Computed values

Crystal & Symmetry & Case & Theory & Remark & Result \\
\hline
Sc4COCl4 & - & neutral Cl vacancy (site 1 of 2) in a sheet, 20-atom cell & PBEsol & doubtful & work function 4.0 eV \\
Heusler LiPd$_2$Ga & - & neutral vacant gallium site, 32-atom host supercell & PBE & doubtful & N(E) within ~0.4 eV of E$_F$ 0.298 states/eV per atom \\
BiSbTe$_3$ & P2$_1$/m, No. 11 & sheet, 1 layer thick & PBE+D3(BJ) & - & electron affinity 4.2 eV \\
BP & P63/mmc & sheet, 2 layers & PBE & - & valence band maximum below the vacuum level 5.1 eV \\
rhombohedral BiAlO$_3$ (11$\bar{2}$0) & - & 8.1 Å thick & PBE & - & valence band maximum below the vacuum level 5.3 eV \\
MoWO6 & P4mm & neutral Mo-on-W antisite, 32-atom cell, from the pure elements & PBEsol & - & defect formation energy 0.8 eV \\
AgLiS & Cmcm & (100) surface, 6.8 Å film & LDA & - & valence band maximum below the vacuum level 5.2 eV \\
YSc$_4$InN$_6$ & Cm, No. 8 & scandium-site titanium (site 3 of 4), 1/8 substitution & PBE & doubtful: it includes the strain energy of another functional's geometry & substitution energy 0.8 eV \\